niobium boride Nb₃B₄ (space group Immm) / BEEF-vdW / DOS near E_F (about ±0.2 eV) 0.299 states/eV per atom
MnFeS3 (space group P21/m), (010) surface, 8.1 Å film / DFT (PBEsol) (remark: doubtful) / DOS near E_F (about ±0.2 eV) 0.655 states/eV per atom / spin polarisation near the Fermi level -4.38 % / maximum atom-resolved spin moment 2.136 μB
magnesium yttrium nickel silicide MgYNi₂Si₂ (space group P-3m1) / r2SCAN+rVV10 / DOS near E_F (about ±0.2 eV) 0.476 states/eV per atom
intermetallic Y₃CuZn₂ (space group P4/mmm), (101) surface, 13.2 Å thin film / r2SCAN meta-GGA / DOS near E_F (about ±0.2 eV) 0.816 states/eV per atom
HfZrAsP (space group P-3m1) / r2SCAN meta-GGA / DOS near E_F (about ±0.2 eV) 0.256 states/eV per atom
intermetallic TaMo₃ (space group Fm-3m) / r2SCAN+SOC / DOS near E_F (about ±0.2 eV) 0.479 states/eV per atom / mean Fermi speed 6.920 10⁵ m/s
intermetallic RuCo₄Ni (space group Amm2), (010) surface, 3.8 Å thin film / HSE06 hybrid DFT / DOS near E_F (about ±0.2 eV) 0.181 states/eV per atom / spin polarisation near the Fermi level 15.44 % / maximum atom-resolved spin moment 2.285 μB
Ta5Fe (space group P4/mmm), (110) surface, 6.7 Å film / HISS / DOS near E_F (about ±0.2 eV) 0.490 states/eV per atom / spin polarisation near the Fermi level -24.77 % / maximum atom-resolved spin moment 2.776 μB
vanadium gold sulfide V₂AuS₄ (space group Imm2), (110) surface, 6.1 Å thin film / r2SCAN meta-GGA / DOS near E_F (about ±0.2 eV) 0.278 states/eV per atom
intermetallic CoAuSn₄, (10-10) slab, ~8 Å thick ({211} of the parent cubic lattice), outermost Sn replaced by Sb / BEEF-vdW (remark: doubtful: a label or description may not fit the structure that was computed) / DOS near E_F (about ±0.2 eV) 0.560 states/eV per atom
hafnium selenide Hf₂Se₃ (space group C2/c), (010) surface, 11.1 Å thin film / HSE06 hybrid DFT / DOS near E_F (about ±0.2 eV) 0.429 states/eV per atom
palladium zinc antimonide Pd₈Zn₂Sb (space group C2/m), (110) surface, 7.7 Å thin film / vdW-DF-cx / DOS near E_F (about ±0.2 eV) 0.436 states/eV per atom
intermetallic Mg₂Zr₂Zn, (001) slab, ca. 10 Å thick, in the ordered crystal's own setting, outermost Mg sites occupied by Cd / r2SCAN meta-GGA / DOS near E_F (about ±0.2 eV) 0.624 states/eV per atom
CaFePN (space group P4/nmm), (100) surface, 7.3 Å thin film / HSE06 hybrid DFT / DOS near E_F (about ±0.2 eV) 0.092 states/eV per atom / spin polarisation near the Fermi level 97.12 % / maximum atom-resolved spin moment 2.536 μB
Fe5Co2Pt2Ni (space group P4mm), (110) surface, 3.8 Å film / DFT (PBEsol) / DOS near E_F (about ±0.2 eV) 0.882 states/eV per atom / spin polarisation near the Fermi level -54.80 % / maximum atom-resolved spin moment 3.096 μB
magnesium lanthanum tin germanide Mg₂LaSnGe (space group I4mm), (100) surface, 11.0 Å thin film / DFT (PBEsol) (remark: doubtful) / DOS near E_F (about ±0.2 eV) 0.571 states/eV per atom
Sr4Mg3Zn2 (space group C2/m) / r2SCAN+rVV10 / DOS near E_F (about ±0.2 eV) 0.747 states/eV per atom
tin bismuth selenide Sn₅BiSe₆ (space group C2/m), (010) surface, 6.2 Å thin film / HSE12 (remark: doubtful) / DOS near E_F (about ±0.2 eV) 0.182 states/eV per atom
uranium tungsten carbide UWC₂ (space group Pnma), (001) surface, 5.5 Å thin film / SG4 / DOS near E_F (about ±0.2 eV) 1.228 states/eV per atom
intermetallic MgAg₂Cu (space group I4/mmm), (100) surface, 4.0 Å thin film / HSE03 (remark: doubtful) / DOS near E_F (about ±0.2 eV) 0.406 states/eV per atom
calcium gold antimonide CaAuSb (space group P6₃mc) / r2SCAN meta-GGA / DOS near E_F (about ±0.2 eV) 0.053 states/eV per atom
intermetallic WCr₈ (space group I4/mmm), (110) surface, 18.2 Å thin film / r2SCAN meta-GGA / DOS near E_F (about ±0.2 eV) 0.754 states/eV per atom
rhodium metal, (0001) slab, t ≈ 13 Å, outermost Rh atoms replaced with Ru / HSE06 hybrid DFT / DOS near E_F (about ±0.2 eV) 1.047 states/eV per atom
scandium manganese arsenide Sc₆MnAs₂, (10-10) slab, ca. 12 Å thick, in the ordered crystal's own setting, outermost Sc sites occupied by Ti / HSE06 hybrid DFT / DOS near E_F (about ±0.2 eV) 0.317 states/eV per atom / spin polarisation near the Fermi level -4.97 % / maximum atom-resolved spin moment 3.335 μB
palladium germanide Pd₂Ge (space group I4/mmm) / DFT-LDA / DOS near E_F (about ±0.2 eV) 0.321 states/eV per atom / mean Fermi speed 8.566 10⁵ m/s
intermetallic TiNiCuAl, (110) slab, t ≈ 8 Å, outermost Al atoms replaced with Ir / r2SCAN meta-GGA / DOS near E_F (about ±0.2 eV) 0.762 states/eV per atom
intermetallic TaAu₅ (space group P4/mmm), (110) surface, 8.2 Å thin film / HSE06 hybrid DFT / DOS near E_F (about ±0.2 eV) 0.426 states/eV per atom
intermetallic Mn₂CoZn (space group P4mm), (110) surface, 8.0 Å thin film / HSE06 hybrid DFT / DOS near E_F (about ±0.2 eV) 0.257 states/eV per atom / spin polarisation near the Fermi level 0.13 % / maximum atom-resolved spin moment 4.089 μB
Mg4ZnIn5 (space group P-1) / rev-vdW-DF2 (remark: doubtful) / DOS near E_F (about ±0.2 eV) 0.363 states/eV per atom
palladium zinc boride Pd₆Zn₂B, (111) slab, ca. 9 Å thick, in the ordered crystal's own setting, outermost Pd sites occupied by Ni / HSE06 hybrid DFT (remark: doubtful) / DOS near E_F (about ±0.2 eV) 0.209 states/eV per atom
intermetallic MoFe₂Al (space group Fm-3m) / PBEsol+SOC (remark: not the ground state) / DOS near E_F (about ±0.2 eV) 0.913 states/eV per atom / maximum atom-resolved spin moment 0.444 μB / largest magnitude of the atomic orbital moment μ_L 0.012 μB
titanium iridium germanide TiIrGe (space group Pnma), (001) surface, 7.3 Å thin film / HSE06 hybrid DFT / DOS near E_F (about ±0.2 eV) 0.391 states/eV per atom